Simulation summary

With RPBE, we obtain for the (0001) facet of hexagonal GaTi6Ge (space group P-6m2) (remark: on the Ti3Ga side of (0001), O next to Ti, H to Ga and Ti) a RPBE energy barrier for H2O dissociation from the molecularly adsorbed state of 0.20 eV, a H2O dissociation TS energy (RPBE) of -0.28 eV and a RPBE energy of H2O fragments coadsorbed on neighboring sites of -2.02 eV.
With r2SCAN, we obtain for orthorhombic MoBi2O6 (space group Cmce) an ε∞ (r2SCAN) of 8.01.
With r2SCAN, we obtain for the (011) facet of orthorhombic Mg6YCa (space group Amm2) an E_surf of 0.79 J/m².
Calculations on the (110) surface of Mg4PdGa (space group F-43m) with r2SCAN yield an E_surf of 0.98 J/m².